{"compound": "LaScTa2O8", "space_group": "Cm", "method": "revPBE", "computed band-gap energy [eV]": 3.53}
{"compound": "3R-MoSe2", "space_group": "R3m", "system": "sheet, 5 layers", "method": "DFT (LDA)", "remark": "doubtful", "conduction band minimum below the vacuum level [eV]": 4.51}
{"compound": "(001) body-centered cubic Ta surface", "system": "film thickness 13.3 Å", "method": "DFT-PBE", "specific surface energy [J/m²]": 2.48, "experiment": "Ta (bcc, Im-3m): mean surface energy 2.8 J/m²"}
{"compound": "Si5C3", "space_group": "P-43m", "method": "DFT-PBEsol", "atomic volume [Å^3/atom]": 12.5}
{"compound": "(11-20) ZnMgSSe surface", "space_group": "P3m1", "system": "film thickness 4.0 Å", "method": "HSE06@PBE", "conduction band minimum below the vacuum level [eV]": 3.04}
{"compound": "Pb5Se4Te", "space_group": "C2/m", "system": "(100) surface, 18.9 Å film", "method": "DFT-PBEsol", "average nearest-neighbor distance [Å]": 2.940, "slab thickness between the outermost nuclei [Å]": 17.47, "shortest interatomic distance d_min [Å]": 2.795}
{"compound": "Ti6CN5", "space_group": "P-1", "system": "neutral C interstitial, 24-atom cell", "method": "DFT (r2SCAN)", "D(E) averaged from about 0.4 eV below to about 0.4 eV above E_F [states/eV per atom]": 0.382}
{"compound": "(010) GeSi2N4 surface", "space_group": "P21/m", "system": "film thickness 5.9 Å", "method": "DFT (LDA)", "remark": "doubtful: it includes the strain energy of another functional's geometry", "specific surface energy [J/m²]": 2.71}
{"compound": "ScAlO3", "space_group": "R3c", "method": "DFT-PBEsol", "static dielectric constant ε_0": 15.4}
{"compound": "FeCr2O4", "space_group": "Fd-3m", "system": "neutral Cr vacancy, 28-atom cell, from the pure elements", "method": "r2SCAN+rVV10", "remark": "doubtful: it includes the strain energy of another functional's geometry", "defect formation energy [eV]": 1.77}
{"compound": "Y4Sb2S3", "space_group": "P-6m2", "method": "DFT-PBEsol", "remark": "doubtful: differences from other cells or methods may come from unequal k-meshes, smearings or other settings", "bulk modulus B_0 [GPa]": 65}
{"compound": "Cr2Ti5HfN8", "space_group": "I4/mmm", "method": "DFT (r2SCAN)", "remark": "not the ground state", "magnetic moment [Bohr magnetons per atom]": 0.31}